harmonic transition-state theory on optB88-vdW//rev-vdW-DF2 run on the reaction CH3NH* → CH3N* + H* on Rh(111) (remark: the same calculation in rev-vdW-DF2 missed its lab check on barriers) finished: log10 of the forward rate constant in s⁻¹ (200 °C) = 5.4, log10 of the forward rate constant in s⁻¹ (300 °C) = 6.8, log10 of the forward rate constant in s⁻¹ (400 °C) = 7.8, log10 of the backward rate constant in s⁻¹ (300 °C, per site at unit coverages) = 1.8
LAK on r2SCAN geometries run on a-InGaZnO₄ (low density, 4.75 g/cc), O atom (bonded to 1 In and 3 Zn; 2.96 Å from the defect) at interstitial H (charge -1; as H on metal; nearest metals Zn at 1.7 Å, In at 1.8 Å, Zn at 2.9 Å, In at 3.2 Å and Ga at 3.3 Å) (remark: such values missed their lab check; a learned potential made the glass; usually not the lowest form at this charge) finished: quadrupole coupling C_Q of ¹⁷O = -2.43 MHz
RPBE-D3//r2SCAN+rVV10 run on amorphous Si₃N₄ with 4.3 NH₂ and 4.3 NH per nm², with adsorbed C₂H₄, molecularly adsorbed at 0.86 per nm² (remark: not checked against measurements; one small patch, and a learned potential made the glass; the surface is metastable, as it has a lower form; at best metastable, as a reacted form is lower in r2SCAN+rVV10) finished: adsorption energy (negative if bound) = -0.37 eV
PBEsol run on cubic TiN (#225), Si randomly substituted for Ti, 12.0 defects per 100 lattice sites, i.e. 24% of the Ti sublattice finished: shortest distance from Si to the nearest Si = 2.79 Å, shortest distance from Si to the nearest Ti = 2.80 Å, shortest distance from Si to the nearest N = 1.80 Å, shortest distance from Ti to the nearest Ti = 2.71 Å, shortest distance from Ti to the nearest N = 1.98 Å, shortest distance from N to the nearest N = 2.52 Å
LAK run on orthorhombic Li₂Tl (#63), r2SCAN cell and atomic positions, with b > c > a finished: ballistic conductance per area (across the (001) plane) = 0.609 ×10¹⁵ S/m², ballistic conductance per area (across the (100) plane) = 0.495 ×10¹⁵ S/m², ballistic conductance per area (across the (010) plane) = 0.412 ×10¹⁵ S/m², ballistic conductance per area (across the (110) plane) = 0.498 ×10¹⁵ S/m², ballistic conductance per area (across the (101) plane) = 0.555 ×10¹⁵ S/m², ballistic conductance per area (across the (011) plane) = 0.589 ×10¹⁵ S/m²
rev-vdW-DF2 run on α-cristobalite SiO₂(101) with a single-silanol density of 4.9 nm⁻², band of the antisymmetric Si-H stretch of SiH2 bonded to I and O (one mode per cell) at the reacting site before the step O-SiH2I* + H2O → O-SiH2(OH)* + HI (earlier: SiH2I2 binds at O-H and loses I as HI), 1.6 nm² supercell (remark: such values missed their lab check in r2SCAN+rVV10) finished: harmonic wavenumber = 2209 cm-1
r2SCAN run on In-Ga-Zn oxide (amorphous, 2:1:3 metal atomic ratio), O atom (bonded to 3 In and 1 Zn; 2.66 Å from the defect) at an O vacancy (charge +2; the missing O was bonded to 2 In and 1 Zn; nearest metals Zn at 2.1 Å, In at 2.2 Å, In at 2.3 Å, In at 3.3 Å and Zn at 3.5 Å) (remark: such values missed their lab check; a learned potential made the glass) finished: quadrupole coupling C_Q of ¹⁷O = -2.03 MHz, field-gradient asymmetry η = 0.77
ωB97M-V//ωB97X-D3(BJ) run on homogeneous gas reaction in which WF₆ and AlH(CH₃)₂ swap ligands to yield WHF₅ and Al(CH₃)₂F (remark: not checked against measurements) finished: transition-state enthalpy at 298 K (relative to the separated reactants, singlet path, step 1 of 2) = 1.9 kJ/mol
RPBE//r2SCAN+rVV10 run on CH₃/Si(111) at 1 ML coverage (one CH₃ on every topmost Si), etch step (*Si)3Si(CH3) + H2O(g) → (*Si)2Si(CH3)(OH) + *SiH (H2O breaking the Si-Si back bond), 1.15 nm² supercell (remark: r2SCAN+rVV10 missed its lab check on barriers) finished: activation barrier (from the adsorbed state) = 3.31 eV, transition-state energy (relative to the separated reactants) = 3.34 eV, reverse barrier = 1.76 eV, overall barrier (largest rise from any state to a later one) = 3.34 eV
PBE0-D3(BJ)//ωB97X-D3(BJ) run on gas-phase dissociative electron attachment e⁻ + MoCp(NO) → MoCp + NO⁻ (remark: not checked against measurements; a ground state's spin is unsure) finished: thermochemical threshold energy at 0 K = 3.30 eV
ωB97X-D3(BJ) run on gaseous SnH2F2⁺, doublet, cation of: difluorodihydridotin finished: H-Sn-H angle = 103 degrees
ωB97M-V//ωB97X-D3(BJ) run on gas-phase dissociative ionization e⁻ + InBr3(PMe3) → InBr3 + PMe3⁺ + 2 e⁻ (remark: not checked against measurements) finished: thermochemical threshold energy at 0 K = 9.22 eV